First-principles data

crystal & system & theory & remark & energy difference ΔE relative to the rutile structure [meV per formula unit] \\
\hline
aluminum-doped TiO$_2$ anatase (4 Al in place of titanium and 2 vacant oxygen sites in 8 formula units) & stress-free, lowest-energy arrangement identified & DFT-LDA & the same calculation in r2SCAN+rVV10 missed its lab check; the rutile cell is probably only metastable; the anatase cell is probably only metastable; the anatase cell is partly reconstructed; these methods wrongly put other TiO2 phases below rutile & -207.3 \\
anatase TiO2 with 1 Zr for Ti in 8 formula units & stress-free & r2SCAN+rVV10 & this method missed its lab check; these methods wrongly put other TiO2 phases below rutile & -6.5 \\
anatase TiO2 with 4 interstitial H and 1 Ti vacancy in 16 formula units & stress-free, lowest-energy arrangement identified & GGA-PBEsol & the same calculation in r2SCAN+rVV10 missed its lab check; these methods wrongly put other TiO2 phases below rutile & -58.7 \\
α-PbO$_2$-type TiO$_2$ supercell (8 formula units) containing 1 Lu_Ti and 1 F_O substitutional defects & stress-free, lowest-energy arrangement identified & r2SCAN+rVV10 & this method missed its lab check; these methods wrongly put other TiO2 phases below rutile; the α-PbO2-type cell's phonons weren't tested & -32.5 \\